Task: estimate the DFT-r2SCAN result for the (100) surface of Ag2Sn in I4/mmm (7.3 Å film).
Answer: mean distance to the nearest neighbour 2.843 Å, distance between the film's outermost nuclei 5.434 Å and shortest distance between two atoms 2.835 Å

Q: What does DFT-r2SCAN give for the (11-20) surface plane of TaTi2C3 in P-3m1 (9.2-Å-thick slab)?
A: The surface energy is 3.86 J/m².

Q: What does MACE-MPA-0 (machine-learned potential) give for the (001) surface plane of RhAu8 in I4/mmm (6.1-Å-thick slab)?
A: The surface energy is 1.01 J/m².

Q: What does DFT-r2SCAN give for the (110) surface plane of Heusler TiFe2Si (8.0-Å-thick slab)?
A: The surface energy is 3.02 J/m².

Q: What does TPSS give for a neutral Ti vacancy (V_Ti) (site 1 of 2) in TiMoC in R3m (simulation box of 24 atoms)?
A: The density of states within about 0.4 eV of the Fermi level is 0.719 states/eV per atom.

Q: What does DFT-r2SCAN give for Ga incorporated on the Sn sublattice (Ga_Sn) in MgSnP2O8 in C2/m (1 out of 4)?
A: The net spin moment of the cell is 1 μB and the largest spin moment on one atom is 0.091 μB.

Q: What does DFT-PBEsol give for a neutral Zn vacancy (V_Zn) (site 2 of 2) in MgIr4Zn2Ga in P4/mmm (simulation box of 32 atoms)?
A: The density of states within about 0.4 eV of the Fermi level is 0.739 states/eV per atom.

Q: What does DFT-HSE06 give for a neutral Rb vacancy (V_Rb) (4-fold site) in Rb3NiO2 in P4_12_12 (simulation box of 24 atoms) (remark: doubtful)?
A: The calculated widest gap near the Fermi level is 0.846 eV.